Simulation summary

Crystal, Symmetry, Functional, Result
Zn5Ir2Sr5, C2/m, r2SCAN, elastic constant (C11) 54.7 GPa; elastic constant (C12) 23.5 GPa; elastic constant (C13) 15.6 GPa; elastic constant (C22) 67.2 GPa; elastic constant (C23) 21.7 GPa; elastic constant (C33) 58.1 GPa
GaLu5S9, P-1, r2SCAN, elastic constant (C24) -3.9 GPa; elastic constant (C25) 1.4 GPa; elastic constant (C26) 1.9 GPa; elastic constant (C34) 5.8 GPa; elastic constant (C35) 1.9 GPa; elastic constant (C36) -1.2 GPa
AlIn2AsSe3, Cm, r2SCAN+rVV10, elastic constant (C44) 28.7 GPa; elastic constant (C55) 16.3 GPa; elastic constant (C66) 12.0 GPa; elastic constant (C15) -2.5 GPa; elastic constant (C25) 3.9 GPa; elastic constant (C35) -9.1 GPa
SnY2S4, Fd-3m, r2SCAN+rVV10, elastic constant (C11) 68.2 GPa; elastic constant (C12) 53.8 GPa; elastic constant (C44) 6.3 GPa